DFT results

Pt7Cu [Fm-3m], Zn substituting for Cu, 1 in 4; LDA; density of states within about 0.4 eV of the Fermi energy: 1.115 states/eV per atom
CrRh2Te4 [C2/m, No. 12]; PBEsol; a-axis lattice constant: 12.78 Å; unit-cell parameter b: 4.015 Å; c: 6.971 Å; D_calc: 8.402 g/cm3; average distance from each atom to its closest neighbor: 2.656 Å; conventional unit-cell parameter β: 121.9 degrees
Hg2SnSiAs4 [I-4, No. 82]; PBEsol; G_VRH: 26.87 GPa; E_VRH: 70.19 GPa; c11: 85.24 GPa; c12: 47.78 GPa; c13: 49.44 GPa; c33: 80.02 GPa
BaPdO3 [C2/m, No. 12], (110) surface plane, thickness t = 9.7 Å; r2SCAN; EA: 2.25 eV
LiPtSn [F-43m, No. 216]; HSE12s; computed bandgap: 0.00 eV
LiAgCl2 [I-42d, No. 122], selenium atom occupying a chlorine lattice site, 1 out of 16; LDA (remark: doubtful: it includes the strain energy of another functional's geometry); ΔE_sub: 2.14 eV
BaRuIrGe2 [I-4m2, No. 119], (100) surface plane, thickness t = 4.3 Å; r2SCAN+SOC; work function φ: 4.05 eV
Ga3Al2P4Sb [Imm2, No. 44], (010) surface plane, thickness t = 4.0 Å; HSE06; EA: 3.42 eV
rock-salt CrN [Fm-3m], As substituting for Cr, 1 in 16; r2SCAN+rVV10 (remark: not the ground state); ΔE_sub: 3.60 eV
Mo12PtSi3 [Pmmm, No. 47], neutral carbon in an interstitial position, pure-element reservoirs, 32-atom supercell; PBEsol; E_form: 2.91 eV
MoFe4 [I4/mmm, No. 139], (001) surface plane, thickness t = 14.5 Å; PBEsol+DMFT; max. long-lived d moment (PM state): 2.747 μ_B; largest instantaneous d-electron local moment: 2.906 μ_B
CaMnF5 [C2/c, No. 15], zinc atom occupying a manganese lattice site, 1 out of 4; vdW-DF-cx (remark: not the ground state); computed maximum gap around the Fermi energy: 0.675 eV; computed E_LUMO − E_HOMO: 0.133 eV
MgIrRhAl [F-43m]; PBEsol; formation energy per atom: -0.74 eV/atom
TiHf3Se8 [P2/m]; r2SCAN+D3(BJ); mean nearest-neighbour (NN) distance of hafnium for a coordination number of 6: 2.653 Å
Ba4Ge2O [P21/m, No. 11]; HSE06; density of states within about 0.4 eV of the Fermi energy: 0.204 states/eV per atom
TaNb2 [I4/mmm]; MS-PBEl; density of states within about 0.2 eV of the Fermi energy: 1.462 states/eV per atom; mean Fermi velocity ⟨v_F⟩: 4.675 10⁵ m/s